First-principles data

formula  space group  system  theory  remark  EA (semi-local DFT) [eV]  ionization potential (semilocal DFT) [eV]
MnV2O5  Cmcm  (010) slab  r2SCAN+rVV10  about 0.9 eV less on a face of like energy  5.12  5.62
SrGa2S4  Cccm  (011) slab  r2SCAN+rVV10  -  3.58  6.66
LaAsS4  P21/m  (001) slab  r2SCAN+rVV10  the crystal distorts in a learned potential  5.05  6.64
CuScS2  P3m1  (10-12) surface  r2SCAN+rVV10  -  4.00  5.06
AsSe2  C2  (001) slab  r2SCAN+rVV10  -  4.15  5.01
ordered CuGaTe0.5S1.5  C2  (20-1) slab  r2SCAN+rVV10  -  4.20  5.20
LaAsO3  P21/m  (11-1) slab  r²SCAN  -  2.38  5.57
K3NaW2O8  C2/c  (010) surface  r2SCAN+rVV10  about 0.5 eV less on a face of like energy  1.74  7.31
Cs2PtAs2  Cmcm  (010) slab  r²SCAN  -  0.74  1.83
Cd3ZnTe4  I-42m  (110) surface  r2SCAN+rVV10  -  4.05  5.45
ZnAlAsSe  R3m  (11-20) slab  r2SCAN+rVV10  -  3.63  5.71
BiTaO4  Pbcn  (110) surface  r2SCAN+rVV10  -  2.68  5.98